Calculated properties

crystal	space group	case	method	remark	result
Hf2ZrS6	-	neutral S vacancy (V_{S}) (next to 3 Hf) in a sheet, 27-atom host supercell	LDA	-	E_vac − EF 5.26 eV
face-centered cubic ruthenium	-	Au substitutional (Au_{Ru}), site fraction 1/27	PBE	-	electronic density of states near the Fermi level (within about 0.4 eV) 1.058 states/eV per atom
anti-NiAs-type niobium nitride	-	(10-10)-oriented surface, t_film = 5.2 Å	PBE	-	average nearest-neighbour interatomic distance 2.132 angstrom; film thickness measured between the outermost atomic centers 3.786 angstrom; minimum interatomic distance 2.116 angstrom
ordered Hf0.25Zr0.75C	Pm-3m	-	PBE	doubtful: it includes the strain energy of another functional's geometry	energy relative to the composition-weighted average of HfC and ZrC in their Fm-3m forms 1.969 meV per atom